Calculations on CaCu2S2 [P-3m1] with r2SCAN meta-GGA yield a formation energy from the elements of -1.1 eV per atom.
With r2SCAN meta-GGA, we obtain for TiTa2B4 [Immm] a formation energy from the elements of -1.0 eV per atom.
With r2SCAN meta-GGA, we obtain for Ga15Sn8NbO32 [P1] a formation energy from the elements of -1.8 eV per atom.
Calculations on B2 nickel beryllide with r2SCAN meta-GGA yield a formation energy from the elements of -0.5 eV per atom.
Calculations on Bi15Sc16GaO48 [R3] with r2SCANh yield a formation energy from the elements of -2.5 eV per atom.
With r2SCAN meta-GGA, we obtain for KAsO2NH [R-3] a formation energy from the elements of -1.1 eV per atom.
Calculations on ordered Ge0.0625Si0.9375S2 [I-4] with B3LYP yield a formation energy from the elements of -0.7 eV per atom.
Calculations on KTaWO6 [R3m] with r2SCAN meta-GGA yield a formation energy from the elements of -2.6 eV per atom.
Calculations on foordite (tin niobate) with r2SCAN+rVV10 yield a formation energy from the elements of -2.6 eV per atom.
With r2SCAN meta-GGA, we obtain for SrMg4Pd [Cmcm] a formation energy from the elements of -0.3 eV per atom.
With r2SCAN meta-GGA, we obtain for LuAsSe [Pnma] a formation energy from the elements of -1.5 eV per atom.
Calculations on Na2Ni7O14 [P-1] with r2SCAN+U yield a formation energy from the elements of -1.0 eV per atom.